Simulation summary

At the r2SCAN level, an O atom (bonded to 3 In and 1 Ga; 4.00 Å from the defect) at interstitial H (charge -1; as H on metal; nearest metals Ga at 1.7 Å, Zn at 1.9 Å, Ga at 2.4 Å, Ga at 2.6 Å and Ga at 3.2 Å) in amorphous phase of InGaZnO₄ (3 K/ps quench) (remark: not checked against measurements; a learned potential made the glass; usually not the lowest form at this charge; without the cell's charged background, about 0.2 eV higher per unit of positive charge; with the core hole its sign may differ) shows an initial-state oxygen 1s core-electron binding energy minus its mean value in the film without defects of 0.82 eV and an initial-state ΔBE(O 1s) vs. the same atom without the defect of -0.03 eV.